Simulation summary

- rhombohedral Bi2Te3 [R-3m], Pd on Bi's site: DD-RSH-CAM nearest-neighbor Pd-Te distance (charge state +1) 2.71 Å, distance of the Pd atom from the lattice site, charge +1 0.36 Å, nearest-neighbor Pd-Te distance (charge state 0) 2.70 Å, distance of the Pd atom from the lattice site, charge 0 0.30 Å, nearest-neighbor Pd-Te distance (charge state -1) 2.68 Å, distance of the Pd atom from the lattice site, charge -1 0.28 Å